Calculated properties

BEEF-vdW gives Co2 Ir12 Ru1 (No. 87) a density of states N(E) averaged over approximately E_F ± 0.4 eV of 1.078 states/eV per atom, a spin polarization near the Fermi level of -4.01 % and a maximum site-projected spin moment of 1.404 μ_B.

r2SCAN meta-GGA gives the (110) face of Li1 Rh1 Sn1 Zr1 (No. 216) (t_film = 6.8 Å) a specific surface energy of 1.6 J/m2.

optB88-vdW gives the (110) face of In1 K1 Se1 (No. 63) (t_film = 11.8 Å) a conduction band minimum below the vacuum level of 3.8 eV.

vdW-DF-cx gives Ru substituting for Ni in Hf3Co7Ni2 (C2/m) (1 in 6) a density of states N(E) averaged over approximately E_F ± 0.4 eV of 1.317 states/eV per atom, a spin polarization near the Fermi level of -24.03 %, a total magnetic moment per cell of 14.74 μ_B and a maximum site-projected spin moment of 0.818 μ_B.

r2SCAN meta-GGA predicts that a neutral Fe-on-Ni antisite in Fe2CoNi (Cm) (36-atom cell) has a density of states N(E) averaged over approximately E_F ± 0.4 eV of 0.841 states/eV per atom, a spin polarization near the Fermi level of -67.00 % and a maximum site-projected spin moment of 3.037 μ_B.

TM predicts that Ir1 Mg3 Zn8 (No. 8) has a density of states N(E) averaged over approximately E_F ± 0.4 eV of 0.223 states/eV per atom.

PBEsol+DMFT predicts that the (110) surface of Fe2Al (I4/mmm) (10.1 Å film) has a largest paramagnetic-state d-shell local moment at long times of 1.902 μ_B, a largest equal-time local magnetic moment of any d shell of 2.418 μ_B and a mass enhancement m*/m of 3.985.

HSE06 hybrid DFT gives Se substituting for Cl (Se_Cl) in Au1 Ba2 Cl1 O2 (No. 166) (on 1 of 7 sublattice sites) (remark: doubtful: the k-mesh, or the interpolation on it, may be too coarse) a maximum site-projected spin moment of 0.318 μ_B.

DFT-LDA predicts that neutral antisite Au on the Zr sublattice (Au_Zr) in Au1 Ga1 Zr4 (No. 124) (24-atom supercell, referenced to the pure elements) (remark: doubtful: it includes the strain energy of another functional's geometry) has a defect formation energy of 0.1 eV.

r2SCAN+D3(BJ) gives a neutral Se vacancy (V_Se) (site 5 of 5) in Pt2 Se10 Ta2 Zr1 (No. 164) (calculated in a cell of 45 atoms) an avg. 1NN radial relaxation around the defect (+ outward, − inward) of -0.032 Å and a largest displacement magnitude among host-lattice atoms of 0.083 Å.

BEEF-vdW gives a neutral Pt vacancy (V_Pt) (site 1 of 2) in Ba2 Pt3 (No. 15) (calculated in a cell of 30 atoms) a density of states N(E) averaged over approximately E_F ± 0.4 eV of 0.370 states/eV per atom.

HSE06 hybrid DFT predicts that a neutral N vacancy (V_N) (next to 1 Al and 3 Ga) in Al2 Ga1 N2 P1 (No. 156) (24-atom supercell, referenced to the pure elements) (remark: doubtful: it includes the strain energy of another functional's geometry) has a defect formation energy of 3.2 eV.

DFT (PBEsol) predicts that the (001) face of Cd1 F6 Hf1 (No. 225) (t_film = 8.4 Å) has a conduction band minimum below the vacuum level of 4.5 eV.

AM05 predicts that TiAu2 (P4/nmm) has a density of states N(E) averaged over approximately E_F ± 0.4 eV of 0.508 states/eV per atom.

r2SCAN meta-GGA predicts that Ge1 N1 Zr3 (No. 63) has an a-axis length of 3.497 Å, a unit-cell edge length b of 11.19 Å and a unit cell dimension c of 8.636 Å.

HSE06 hybrid DFT gives the (10-11) surface of Ta3Mo4 (R-3m) (11.4 Å film) a work function of 3.8 eV.

SevenNet-l3i5 (machine-learned potential) predicts that a neutral Zn vacancy (V_Zn) (2-fold site) in Ge3 In2 N8 Zn3 (No. 35) (32-atom supercell, referenced to the pure elements) (remark: doubtful: the cell, or its vacuum, may be too small for this result) has a defect formation energy of 1.5 eV.

r2SCAN meta-GGA gives Mg2ZnSb2 (P3m1) a calculated highest occupied to lowest unoccupied eigenvalue gap of 0.162 eV.

DFT (PBEsol) predicts that Ag substituting for Mn (Ag_Mn) in L10 PtMn (on 1 of 16 sublattice sites) has a substitutional energy of 1.0 eV.

HSE06 hybrid DFT predicts that the (11-20) face of barium hexafluorotitanate (No. 166) (t_film = 7.4 Å) has an IP of 10.8 eV.

DFT (PBEsol) predicts that an As substitutional (As_Si) (site 7 of 7) in silicon (No. 17) (on 1 of 36 sublattice sites) has a substitutional energy of 0.5 eV.

HSE06 hybrid DFT gives a neutral interstitial B atom (B_i) in Cu1 La1 Pd1 Sb2 (No. 129) (40-atom supercell, referenced to the pure elements) (remark: doubtful: it includes the strain energy of another functional's geometry) a defect formation energy of 2.4 eV.

r2SCAN+SOC predicts that the (10-10) face of La1 Ni2 Sc1 Sn2 (No. 164) (t_film = 3.8 Å) has a work function of 4.3 eV.

r2SCAN meta-GGA gives a neutral C interstitial in Fe2Ge3 (P-4c2) (40-atom cell) (remark: doubtful) a largest displacement magnitude among host-lattice atoms of 0.513 Å.

rVV10 gives neutral antisite Sn on the S sublattice (Sn_S) (site 3 of 3) in S3 Se5 Sn2 Zr2 (No. 156) (calculated in a cell of 36 atoms) (remark: doubtful: the moment doesn't fit the electron count, so bands are partly filled on this k-mesh) a total magnetic moment per cell of 1.246 μ_B and a maximum site-projected spin moment of 0.318 μ_B.

r2SCAN meta-GGA predicts that Hf substituting for Ta (Hf_Ta) in Mo1 Ta1 W2 (No. 123) (on 1 of 8 sublattice sites) has a density of states N(E) averaged over approximately E_F ± 0.4 eV of 0.418 states/eV per atom.

DFT (PBEsol) gives S substituting for As (S_As) (site 2 of 4) in Al3 As4 B3 Sb2 (No. 156) (on 1 of 12 sublattice sites) a substitutional energy of 0.0 eV.

DFT (PBEsol) gives Ga substituting for Ti (Ga_Ti) in L12 TiPd3 (No. 221) (on 1 of 8 sublattice sites) a substitutional energy of 0.2 eV.

r2SCAN meta-GGA gives Au substituting for Pd in Sc3Pd2Al3Si (P31m) (1 in 12) a substitutional energy of 0.3 eV.

r2SCAN meta-GGA predicts that the (001) face of Rh3 Sb4 Sr2 (No. 69) (t_film = 13.3 Å) has a density of states N(E) averaged over approximately E_F ± 0.2 eV of 0.583 states/eV per atom.

DSH gives O4 Rh1 Sb1 (No. 14) a calculated largest gap near E_F of 3.234 eV and a calculated highest occupied to lowest unoccupied eigenvalue gap of 3.234 eV.

SCAN+rVV10 gives the (001) face of magnesium tetraboride (No. 62) (t_film = 11.1 Å) a work function of 3.7 eV.